Task: estimate the HSE06 result for Rb₂AlGaSiGe (Cm).
Answer: ΔHf -0.11 eV/atom

Q: What does GGA-PBEsol give for ZnSiN₂ (P3m1) (-0.75% axial strain in the [11-20] direction) (remark: without LO-TO splitting)?
A: The highest optical phonon frequency at Γ is 1008 1/cm.

Q: What does GGA-PBEsol give for MgPt₂In (P4/mmm)?
A: The lowest ω_opt(Γ) (< 0 if imaginary) is 91.96 1/cm.

Q: What does r²SCAN give for CdMg₂Cu₂ (I4/mmm) (remark: without LO-TO splitting)?
A: The highest optical phonon frequency at Γ is 349 1/cm.

Task: estimate the PET-OMAD-S (machine-learned potential) result for CsLiS (P-6m2).
Answer: G_VRH 11.33 GPa, Young's modulus E in the Hill approximation 29.49 GPa, elastic modulus C11 39.15 GPa, elastic modulus C12 21.31 GPa, elastic modulus C13 13.97 GPa and elastic modulus C33 46.30 GPa

Q: What does GGA-PBEsol give for Ba2AuP (Fm-3m) (remark: without LO-TO splitting)?
A: The highest optical phonon frequency at Γ is 147 1/cm.

Task: estimate the PET-OMAD-S (machine-learned potential) result for K₂Li₂TeSe (Pmc2₁).
Answer: ΔHf -1.10 eV/atom

Task: estimate the MACE-MPA-0 (machine-learned potential) result for Sn2AlNbO6 (Pmm2).
Answer: ΔHf -2.19 eV/atom

Task: estimate the GGA-PBEsol result for CsZnSbBr₆ (P312).
Answer: G_VRH 4.79 GPa, Young's modulus E in the Hill approximation 12.89 GPa, elastic modulus C11 24.52 GPa, elastic modulus C12 13.18 GPa, elastic modulus C13 9.92 GPa and elastic modulus C33 14.99 GPa

Q: What does r²SCAN give for HfNi₅ (Cmmm) (biaxially strained by -3% in the (100) plane) (remark: without LO-TO splitting)?
A: The highest optical phonon frequency at Γ is 283 1/cm.

Q: What does PBEsol+DMFT give for BaFeCoP₂ (I-4m2)?
A: The maximum dynamically screened moment of a d shell in the paramagnetic state is 0.165 μ_B, the maximum short-time (τ = 0) d-shell moment is 1.705 μ_B and the quasiparticle mass renormalization is 1.235.

Task: estimate the GGA-PBEsol result for LaCoAl6 (P4/mmm).
Answer: bulk modulus B 91 GPa

Task: estimate the LDA result for Al2In2PAsSb2 (Fmm2) (remark: doubtful: the gap is so narrow that the bands may be inverted).
Answer: me* 0.13 m0

Q: What does HSE06 give for thortveitite-type Sc₂Ge₂O₇ (C2/m)?
A: The computed bandgap energy is 6.33 eV.

Task: estimate the GGA-PBEsol result for ordered ScSe₀.₅Te₀.₅ (R3m).
Answer: density of states within about 0.2 eV of the Fermi energy 0.674 states/eV per atom, average electron speed at the Fermi level 2.911 10⁵ m/s, G_VRH 44.07 GPa, Young's modulus E in the Hill approximation 111.4 GPa, elastic modulus C11 123.9 GPa and elastic modulus C12 39.86 GPa

Task: estimate the rVV10 result for Ta3CuZn2 (P4/mmm).
Answer: density of states within about 0.2 eV of the Fermi energy 0.566 states/eV per atom